TiAu₈Al₂ (No. 12) by r2SCAN -> electron occupation of the 3d subshell per titanium atom 2.8, band center ε_3d − EF of occupied Ti states -2.16 eV, electron occupation of the 5d subshell per gold atom 9.7, band center ε_5d − EF of occupied Au states -4.97 eV, electron occupation of the 3p subshell per aluminum atom 2.5, band center ε_3p − EF of occupied Al states -4.48 eV
La₈Rh₂C (No. 12) by r2SCAN -> electron occupation of the 2p subshell per carbon atom 3.1, band center ε_2p − EF of occupied C states -1.87 eV